First-principles data

the Li2 O7 W2(001) surface (P1̄) was studied in DFT (r2SCAN), where its IP equals 8.5 eV.
Within DFT (r2SCAN), the (001) surface of Ag2Hg2Te3O12 (P21/c) is found to have an IP of 6.6 eV.
Within r2SCAN+rVV10, the As1 Er1 Se1(100) surface (Pnma) (remark: 4f levels left out) is found to have an IP of 5.9 eV.
Within DFT (r2SCAN), the (11-20) surface of SrCa6O(PO4)4 (R-3m) is found to have an IP of 3.8 eV.
the Cd1 Hg1 Se1 Te1(001) surface (I2₁2₁2₁) was studied in r2SCAN+rVV10, where its IP equals 5.7 eV.
The (110) surface of chalcopyrite CdSnP2 (I-42d) was studied in r2SCAN+rVV10, where its IP equals 5.5 eV.
the Mn1 Na2 Se2(010) surface (Ibam) was studied in DFT (r2SCAN), where its IP equals 4.6 eV.
Within DFT (r2SCAN), the (001) surface of LiNdTiO4 (P4/nmm) (remark: 4f levels left out) is found to have an IP of 4.8 eV.
the In1 Rb1 Te2(110) surface (I4/mcm) was studied in r2SCAN+rVV10, where its IP equals 3.4 eV.
the As2 Be2 Mg1(0001) surface (P3̄m1) was studied in r2SCAN+rVV10, where its IP equals 4.7 eV.
the P1 Pd1 Sc1(210) surface (Pnma) was studied in DFT (r2SCAN), where its IP equals 3.9 eV.
the Ca1 Mg8 O32 P8 Sr3(022̄1) surface (P3̄) was studied in DFT (r2SCAN), where its IP equals 6.6 eV.
Within DFT (r2SCAN), the Cu1 Hf1 Li1 Se3(100) surface (Pnma) is found to have an IP of 4.4 eV.
the alpha-MnMoO₄(110) surface was studied in r2SCAN+U, where its IP equals 5.9 eV.
Within DFT (r2SCAN), the Al1 As1 S1 Zn1(112̄0) surface (R3m) is found to have an IP of 5.7 eV.
the orthorhombic Cd₂SnO₄(010) surface was studied in DFT (r2SCAN), where its IP equals 6.0 eV.
the Bi1 O4 Zr1(111) surface (P2/c) was studied in DFT (r2SCAN), where its IP equals 6.0 eV.
the B2 Bi1 O6 Sc1(101̄4) surface (R3̄) was studied in r2SCAN+rVV10, where its IP equals 6.5 eV.
Within r2SCAN+rVV10, the Ca1 Se2 Sn1(0001) surface (R3̄m) is found to have an IP of 4.5 eV.
the C4 N4 Pt1 Rb2(104̄) surface (P2₁/c) was studied in r2SCAN+rVV10, where its IP equals 6.9 eV.
the Ge1 O5 Sr3(100) surface (I4cm) was studied in DFT (r2SCAN), where its IP equals 2.3 eV.
the Ga1 S2(010) surface (P1̄) was studied in r2SCAN+rVV10, where its IP equals 5.3 eV.
The (101) surface of Ag4Bi2O5 (Pnna) was studied in DFT (r2SCAN), where its IP equals 4.8 eV.
Within r2SCAN+U, the Mn1 O5 V2(010) surface (Cmcm) is found to have an IP of 6.2 eV.